Simulation summary

1. Nb5Mo (Cmmm): r2SCAN imaginary part of the dielectric constant due to interband transitions at 3 eV 19, imaginary part of the dielectric constant due to interband transitions at 5 eV 22
2. Zr4Co3Rh (R-3m): r2SCAN imaginary part of the dielectric constant due to interband transitions at 0.5 eV 56, imaginary part of the dielectric constant due to interband transitions at 0.75 eV 30, imaginary part of the dielectric constant due to interband transitions at 1 eV 24, imaginary part of the dielectric constant due to interband transitions at 1.25 eV 17, imaginary part of the dielectric constant due to interband transitions at 1.5 eV 15, imaginary part of the dielectric constant due to interband transitions at 2 eV 18
3. InSnTe2 (R-3m): r2SCAN+rVV10 imaginary part of the dielectric constant due to interband transitions at 0.5 eV 6.1, imaginary part of the dielectric constant due to interband transitions at 0.75 eV 46, imaginary part of the dielectric constant due to interband transitions at 1 eV 11, imaginary part of the dielectric constant due to interband transitions at 1.25 eV 4.2, imaginary part of the dielectric constant due to interband transitions at 1.5 eV 11, imaginary part of the dielectric constant due to interband transitions at 2 eV 49
4. AlZrSc (I4mm): r2SCAN imaginary part of the dielectric constant due to interband transitions at 3 eV 16, imaginary part of the dielectric constant due to interband transitions at 5 eV 7.3
5. IrBaGe₂ (Cmcm): r2SCAN imaginary part of the dielectric constant due to interband transitions at 0.5 eV 50, imaginary part of the dielectric constant due to interband transitions at 0.75 eV 29, imaginary part of the dielectric constant due to interband transitions at 1 eV 22, imaginary part of the dielectric constant due to interband transitions at 1.25 eV 17, imaginary part of the dielectric constant due to interband transitions at 1.5 eV 13, imaginary part of the dielectric constant due to interband transitions at 2 eV 11
6. Rh₂Ni₂La₃As₄ (P3̄m1): r2SCAN imaginary part of the dielectric constant due to interband transitions at 3 eV 10, imaginary part of the dielectric constant due to interband transitions at 5 eV 7.9
7. Zr₄AgS₈ (R3̄m): r2SCAN imaginary part of the dielectric constant due to interband transitions at 0.5 eV 0.54, imaginary part of the dielectric constant due to interband transitions at 0.75 eV 0.15, imaginary part of the dielectric constant due to interband transitions at 1 eV 0.01, imaginary part of the dielectric constant due to interband transitions at 1.25 eV 0.06, imaginary part of the dielectric constant due to interband transitions at 1.5 eV 0.09, imaginary part of the dielectric constant due to interband transitions at 2 eV 1.9
8. Pd16Se7 (I-43m): r2SCAN imaginary part of the dielectric constant due to interband transitions at 3 eV 11, imaginary part of the dielectric constant due to interband transitions at 5 eV 7.0